DFT results

Crystal; Symmetry; System; Method; σ_BEEF-vdW(ΔE_ads(O)) [eV]
Hf2 S1 Si3 (010); Cmcm, #63; slab: large; the study of adsorption in BEEF-vdW (on RPBE's structures); 0.31